PtTa5W4(110) in P4/mmm, 4.6 Å film
functional: EAM (force field)
E_surf: 2.13 J/m2

SbScSr in I4/mmm, Hf on the Sc site, 1 in 10
functional: HSE06
remark: doubtful: it includes the strain energy of another functional's geometry
substitution energy E_sub: 0.78 eV

HgZn3S3Se in R3m, neutral Se vacancy (next to 4 Zn), 48-atom cell, from the pure elements
functional: r²SCAN+SOC
remark: doubtful: it includes the strain energy of another functional's geometry
formation energy E_f: 4.05 eV

Rh3Pt5 in I4/mmm
functional: GAM
remark: doubtful: it includes the strain energy of another functional's geometry
formation energy from the elements: 0.02 eV/atom

Ag2MgS4Ti(100) in I-4, 5.6 Å film
functional: r2SCAN
E_surf: 0.43 J/m2

LaSiZr in P4/nmm
functional: PBEsol
remark: without LO-TO splitting
highest Γ-point phonon frequency: 270 cm^-1

Sc2C (discandium carbide) in P-3m1, Hf on the Sc site, 1 in 18
functional: LDA
average DOS within approximately ±0.4 eV of the Fermi level: 0.870 states/eV per atom

Pb2As3O6Br in P21/m, S substituting for Br, 1 in 4
functional: HSE06
theoretical largest energy gap near the Fermi level: 2.478 eV
theoretical gap between the highest occupied and lowest unoccupied levels: 1.651 eV
total spin moment m_s of the cell: 1 Bohr magnetons
maximum local spin moment: 0.814 Bohr magnetons

Ag3K2LiO8V2 in P-4
functional: optB88-vdW
remark: doubtful
hole effective mass (harmonic mean over directions): 1.759 mₑ

F6MgMnRb2 in Fm-3m, Ca on the Mg site, 1 in 4
functional: HSEsol
theoretical largest energy gap near the Fermi level: 5.272 eV
theoretical gap between the highest occupied and lowest unoccupied levels: 5.272 eV
total spin moment m_s of the cell: 20 Bohr magnetons
maximum local spin moment: 4.464 Bohr magnetons

Se2SnTa in P63/mmc, vanadium on the Ta site, 1 in 8
functional: r2SCAN
average DOS within approximately ±0.4 eV of the Fermi level: 0.398 states/eV per atom

RuSn3Y in I4mm
functional: PBEsol
lowest zone-centre optic mode frequency (negative when imaginary): 61.93 cm^-1

Ti2Ni in Fd-3m, W substituting for Ti (6-fold site), 1 in 16
functional: HISS
average DOS within approximately ±0.4 eV of the Fermi level: 0.461 states/eV per atom

CaGaRhY(010) in Amm2, 6.0 Å film
functional: PBEsol
workfunction: 3.42 eV

AsNa5O4Te in P4/nmm
functional: mBJ
electron effective mass m*: 0.51 mₑ

CrTa5(110) in C2/m, 9.1 Å film
functional: LDA
remark: doubtful: it includes the strain energy of another functional's geometry
E_surf: 3.20 J/m2

chalcopyrite cadmium germanium arsenide in I-42d, Pt on the Ge site, 1 in 8
functional: HSE06
theoretical largest energy gap near the Fermi level: 0.310 eV
theoretical gap between the highest occupied and lowest unoccupied levels: 0.000 eV
lab value: undoped CdGeAs2 (chalcopyrite, I-42d): band gap 0.53 eV (298 K)

MoV in P4/nmm
functional: PBEsol
elastic stiffness c13: 151.9 GPa
elastic stiffness c33: 412.6 GPa
elastic stiffness c44: 62.91 GPa
Poisson's ratio (Voigt–Reuss–Hill average): 0.336
longitudinal sound velocity v_l (polycrystalline): 6.413 km/s
transverse wave speed c_T in a polycrystalline solid: 3.188 km/s

Cl6NaRb2Rh(10-10) in P-3m1, 12.0 Å film
functional: PBEsol
conduction band minimum below the vacuum level: 3.37 eV

Al2B6Mg, thin (10-10)-oriented layer, about 14 Å thick ({11-20} on the underlying hexagonal axes), with In for the outermost Al
functional: LDA
workfunction: 4.39 eV

KBS2 (potassium metathioborate) in R-3c, (11-20) slab, 7.8 Å film
functional: HSE12s
theoretical band gap E_g: 3.89 eV

SnTe (tin telluride) in Pnma, Pb on the Sn site, 1 in 16
functional: PET-MAD-S 1.6 (machine-learned potential)
remark: doubtful: it includes the strain energy of another functional's geometry
substitution energy E_sub: -0.41 eV

Rh2Zn in I4/mmm
functional: PBEsol
remark: without LO-TO splitting
highest Γ-point phonon frequency: 226 cm^-1

Al4Pd5Ta(101) in P4/mmm, 5.8 Å film
functional: r2SCAN
average DOS within approximately ±0.2 eV of the Fermi level: 0.513 states/eV per atom